Simulation summary

an interstitial H2 molecule in amorphous InGaZnO4 of low density (5.24 g/cm³), mean over sites beside voids, Fermi level at the conduction band minimum, against H2 gas by HSE06 (remark: a learned potential made the glass; not checked against measurements) -> E$_{form}$ (molecular H$_{2}$, charge 0) -0.03 eV
atomic O adsorbed on Si-terminated C54-TiSi2(111) by optB88-vdW//rev-vdW-DF2 (remark: the same calculation in rev-vdW-DF2 missed its lab check) -> formation energy with H$_{2}$O(g) and H$_{2}$(g) as reference states -1.21 eV
atomic Si adsorbed on Si-terminated CoSi2(111) precovered with 16.1 Si per nm², 1.12 nm² cell by RPBE//rev-vdW-DF2 (remark: the same calculation in rev-vdW-DF2 missed its lab check on clean surfaces) -> formation energy with SiH$_{4}$(g) and H$_{2}$(g) as reference states 0.41 eV, coverage-induced change in adsorption energy from the clean surface (positive if weaker) 0.57 eV
RhCl2 on Rh(111) by RPBE//rev-vdW-DF2 (remark: the same calculation in rev-vdW-DF2 missed its lab check) -> ΔE$_{f}$ (vs. Rh(s), HCl(g), H$_{2}$(g)) -0.38 eV
RuO(cymene) adsorbed on Ru(10-15), cymene: p-cymene by r2SCAN+rVV10//rev-vdW-DF2 (remark: the same calculation in rev-vdW-DF2 missed its lab check; a bond is so stretched that an adsorbate may be little more than its pieces) -> formation energy relative to Ru(s), CH$_{4}$(g), H$_{2}$O(g) and H$_{2}$(g) 6.53 eV
AlCl4 adsorbed on Al-terminated θ-CuAl2(001) by rev-vdW-DF2 (remark: this method missed its lab check; some starts fell apart, so it may be short-lived) -> ΔE$_{f}$ (vs. Al(s), HCl(g), H$_{2}$(g)) -6.42 eV
Al(N(CH$_{3}$)$_{2}$)3Br/Al$_{3}$Ta(110) (Al-terminated) by RPBE//rev-vdW-DF2 (remark: the same calculation in rev-vdW-DF2 missed its lab check) -> formation energy referenced to solid Al and gas-phase HBr, CH$_{4}$, NH$_{3}$ and H$_{2}$ 4.52 eV
SiHF2 adsorbed on W(110) by rev-vdW-DF2 (remark: this method missed its lab check) -> formation energy referenced to gas-phase HF, SiH$_{4}$ and H$_{2}$ -4.18 eV
F_O in amorphous In-Ga-Zn-O (In:Ga:Zn = 10:1:1), at an O site originally bonded to In at 2.07 Å, In at 2.10 Å, In at 2.16 Å, Fermi level at the conduction band minimum, against ½F2 and ½O2 by HISS (remark: a learned potential made the glass; not checked against measurements; one site in one model; the ion has left its site, so it's more like an interstitial near a neutral vacancy) -> charged-state formation energy (q = -1) 0.55 eV
Ti(HN(CH3)2)Cp(NH) adsorbed on N/Ti-terminated TiN(100) by RPBE//rev-vdW-DF2 (remark: the same calculation in rev-vdW-DF2 missed its lab check) -> formation energy relative to Ti(s), CH$_{4}$(g), NH$_{3}$(g) and H$_{2}$(g) 7.70 eV
Hf/N-terminated HfN(100) with adsorbed Hf(HCl)(NH) by RPBE//rev-vdW-DF2 (remark: the same calculation in rev-vdW-DF2 missed its lab check; the program warned about an electronic state; some starts fell apart, so it may be short-lived) -> formation energy relative to Hf(s), HCl(g), NH$_{3}$(g) and H$_{2}$(g) 0.85 eV
cyclic C(CH$_{2}$CH$_{3}$)CH$_{2}$CHCHCHCH adsorbed on the Mo(110) surface by optB88-vdW//rev-vdW-DF2 (remark: the same calculation in rev-vdW-DF2 missed its lab check) -> formation energy with CH$_{4}$(g) and H$_{2}$(g) as reference states 5.26 eV